{"compound": "Sr6Te3Se2S", "space_group": "C2/m", "method": "r2SCAN+rVV10", "bulk modulus B_0 [GPa]": 42}
{"compound": "C6H14O5", "space_group": "P2_1", "method": "r2SCAN+rVV10 shifted to the HSE06 gap", "n(589 nm) at 22° from c": 1.56, "RI at 589 nm (vibration direction 18° from a)": 1.57, "n (E ∥ b, λ = 589 nm)": 1.58}